DFT results

We ran r²SCAN+rVV10 on interstitial B in cristobalite-like GeSe2 (space group I-42d) (remark: the guest may have taken a host atom's site) and found that its Bader charge of the B atom (defect charge +2) is 0.78 e and its Bader charge of the B atom (defect charge +1) is 0.77 e. We ran r²SCAN+rVV10 on B at the Se position in wurtzite cadmium selenide and found that its Bader charge of the B atom (defect charge +3) is 0.54 e and its Bader charge of the B atom (defect charge 0) is -0.52 e. When B at the F position in rhombohedral yttrium oxyfluoride (space group R-3m) is calculated with r2SCAN, the Bader charge of the B atom (defect charge +4) is 2.38 e, the Bader charge of the B atom (defect charge +2) is 0.98 e, the Bader charge of the B atom (defect charge +1) is 0.27 e, the Bader charge of the B atom (defect charge 0) is -0.28 e, the Bader charge of the B atom (defect charge -2) is -1.50 e and the Bader charge of the B atom (defect charge -3) is -1.83 e. We ran r2SCAN on B at the Zr position in polar orthorhombic zirconia and found that its Bader charge of the B atom (defect charge +3) is 2.42 e, its Bader charge of the B atom (defect charge +2) is 2.42 e, its Bader charge of the B atom (defect charge +1) is 2.42 e and its Bader charge of the B atom (defect charge -1) is 2.41 e.